Simulation summary

triclinic RbAg<sub>3</sub>Br<sub>6</sub> (space group P1) by DFT-LDA (remark: doubtful: it includes the strain energy of another functional's geometry) => formation enthalpy -0.76 eV/atom
tetragonal Zr<sub>8</sub>Ga<sub>2</sub>BC (space group P422) by DFT (PBEsol) => formation enthalpy -0.40 eV/atom
Hf2CuZn6 (space group P-3m1) by r2SCAN meta-GGA => formation enthalpy -0.17 eV/atom
rhombohedral ZrTiPt<sub>2</sub>Si<sub>2</sub> (space group R3m) by r2SCAN+SOC (remark: doubtful: it includes the strain energy of another functional's geometry) => formation enthalpy -1.09 eV/atom
monoclinic Nb<sub>2</sub>Ta<sub>2</sub>VAl (space group C2/m) by RPA@r2SCAN => formation enthalpy -0.01 eV/atom
orthorhombic FeCo<sub>3</sub>Ge (space group Cmcm) by HSE06 hybrid DFT (remark: doubtful: it includes the strain energy of another functional's geometry) => formation enthalpy -0.25 eV/atom
MnZn6Ga6 (space group C2/m) by DFT (PBEsol) => formation enthalpy 0.01 eV/atom
monoclinic HfZr<sub>3</sub>Mo<sub>4</sub>Si<sub>4</sub> (space group Pm) by DFT (PBEsol) => formation enthalpy -0.77 eV/atom
hexagonal ScTiIr (space group P-62m) by vdW-DF3-opt1 (remark: doubtful: it includes the strain energy of another functional's geometry) => formation enthalpy -0.76 eV/atom
monoclinic CsRbNa<sub>4</sub>AsP (space group C2) by rMS-RPBEl (remark: doubtful: it includes the strain energy of another functional's geometry) => formation enthalpy -0.30 eV/atom
IrNi5Zn4 (space group P4/mmm) by PET-OMat-S (machine-learned potential) => formation enthalpy -0.19 eV/atom
cubic NbFeIrAl (space group F-43m) by r2SCAN meta-GGA => formation enthalpy -0.53 eV/atom
monoclinic V<sub>2</sub>Sn<sub>2</sub>SSe<sub>7</sub> (space group Cm) by rVV10 => formation enthalpy -0.44 eV/atom
orthorhombic Sr<sub>4</sub>SiGeO<sub>8</sub> (space group Cmmm) by r2SCAN meta-GGA => formation enthalpy -2.91 eV/atom
tetragonal Sc<sub>3</sub>BiTe<sub>2</sub> (space group I4/mmm) by HSE06 hybrid DFT (remark: doubtful: it includes the strain energy of another functional's geometry) => formation enthalpy -1.12 eV/atom
Mg2Pb3Se3S2 (space group Imm2) by DFT-LDA (remark: doubtful: it includes the strain energy of another functional's geometry) => formation enthalpy -0.81 eV/atom
CoAgCu (space group C2/m) by HSE06 hybrid DFT (remark: doubtful: it includes the strain energy of another functional's geometry) => formation enthalpy 0.13 eV/atom
Ga4Si2TeSe (space group I-4) by HSE06 hybrid DFT => formation enthalpy -0.25 eV/atom
monoclinic VAlO<sub>3</sub> (space group P2<sub>1</sub>/m) by r2SCAN+D3(BJ)-ATM (remark: not the ground state; doubtful: it includes the strain energy of another functional's geometry) => formation enthalpy -2.87 eV/atom
hexagonal CaAs (space group P-62m) by SCAN+rVV10 (remark: doubtful: it includes the strain energy of another functional's geometry) => formation enthalpy -1.25 eV/atom
tetragonal MoRu<sub>3</sub>Si<sub>2</sub> (space group P4/mmm) by DFT-LDA (remark: doubtful: it includes the strain energy of another functional's geometry) => formation enthalpy -0.48 eV/atom
monoclinic AlGa<sub>4</sub>P<sub>2</sub>As<sub>3</sub> (space group Cm) by mBEEF (remark: doubtful: it includes the strain energy of another functional's geometry) => formation enthalpy -0.49 eV/atom
Zr4Fe2As3 (space group Amm2) by r2SCAN meta-GGA => formation enthalpy -0.81 eV/atom
AlMgZnSbO6 (space group R3) by DFT (PBEsol) => formation enthalpy -2.19 eV/atom
rhombohedral TlLaIn<sub>2</sub>Cl<sub>6</sub> (space group R3) by r2SCAN meta-GGA (remark: doubtful: it relaxed to a cell whose proportions differ from the given one's by over 8%) => formation enthalpy -1.68 eV/atom
monoclinic Bi<sub>3</sub>SbSe<sub>4</sub>Cl<sub>4</sub> (space group Cm) by rVV10 => formation enthalpy -0.71 eV/atom
orthorhombic Ni<sub>2</sub>B (space group Pnma) by PET-OMat-S (machine-learned potential) => formation enthalpy -0.27 eV/atom; vs measured: Ni2B (tetragonal, I4/mcm): formation enthalpy = -63.8 kJ/mol (298 K)
tetragonal Ni<sub>2</sub>GaSi (space group P4/mmm) by MS-PBEl (remark: doubtful: it includes the strain energy of another functional's geometry) => formation enthalpy -0.41 eV/atom
orthorhombic SrYCuSe<sub>3</sub> (space group Cmcm) by r2SCAN meta-GGA => formation enthalpy -1.81 eV/atom
ScZr8 (space group P6/mmm) by HSE06 hybrid DFT (remark: doubtful: it includes the strain energy of another functional's geometry) => formation enthalpy -0.03 eV/atom
hexagonal MgRuAs (space group P-62m) by DFT-LDA (remark: doubtful: it includes the strain energy of another functional's geometry) => formation enthalpy -0.38 eV/atom
NaReO4 (space group I41/a) by MACE-MPA-0 (machine-learned potential) => formation enthalpy -1.98 eV/atom; vs measured: formation enthalpy = -249.4 kcal/mol (298 K)